Simulation summary

hybrid DFT (HSE06) gives Cs2Se3Ti [Cmcm, No. 63] a lowest optical phonon at the zone centre (negative if imaginary) of 28.57 cm⁻¹.
OFR2 predicts that O4Sc4Zr [I4/m, No. 87] has a density of states within about 0.2 eV of the Fermi level of 0.449 states/eV per atom.
BLYP predicts that AsMg2N3 [Cmc2_1, No. 36] has a calculated band gap of 2.9 eV.
PET-OMat-S (machine-learned potential) gives AsIn4Sb3 [Pmm2, No. 25] ((001) biaxial strain, ε = +1%) an energy relative to the unstrained cell of 1.057 meV/atom and a mean in-plane stress, positive in tension of 0.488 GPa.
vdW-DF-C09 predicts that NaLi2Lu3S6 [C2/m] has a hole mass (harmonic mean over directions) of 0.580 m_e and an energy of mixing from LiLuS2 and NaLuS2 in the R-3m structure of 10.40 meV/atom.
HSE03 gives PdSi2Ti2 [Immm, No. 71] a volume of 15 Å³ per atom.
DFT (PBEsol) gives C3TaTi5 [P31m, No. 157] an energy of formation of -0.7 eV per atom.
PBEsol+D3(BJ) predicts that AgSi3Sr [I4mm, No. 107] (+2.4% (110) biaxial strain, out-of-plane dimension fixed) has a density of states within about 0.2 eV of the Fermi level of 0.232 states/eV per atom, an energy relative to the unstrained cell of 12.50 meV/atom and a mean in-plane stress, positive in tension of 4.311 GPa.
BEEF-vdW gives PdTa [P4/mmm, No. 123] an elastic constant C13 of 138.0 GPa, an elastic constant C33 of 314.8 GPa, an elastic constant C44 of 110.4 GPa, a Poisson's ratio (Hill average) of 0.339, a longitudinal speed of sound in a polycrystal of 4.509 km/s and a transverse speed of sound in a polycrystal of 2.226 km/s.
HISS gives Ca2P [R-3m] a density of states within about 0.4 eV of the Fermi level of 0.397 states/eV per atom.
WC predicts that ilmenite-type GeO3Zn has a calculated smallest direct gap of 2.578 eV.
DFT (PBEsol) gives AlAu2Y2 [Cmmm, No. 65] a volume of 22 Å³ per atom.
hybrid DFT (HSE06) gives Cs3Po2Se2Ta [Fmm2, No. 42] a calculated smallest direct gap of 2.359 eV.
hybrid DFT (HSE06) gives LaLiO2 [R-3m, No. 166] a volume of 18 Å³ per atom.
hybrid DFT (HSE06) gives Al2GaZr [I4/mmm, No. 139] (pressurized to 10 GPa) a calculated band gap of 0.0 eV.
DFT (r2SCAN) gives P2V [C2/m, No. 12] (under uniaxial strain of -0.8% in the [001] direction) (remark: without LO-TO splitting) a top optical phonon of 451 cm⁻¹.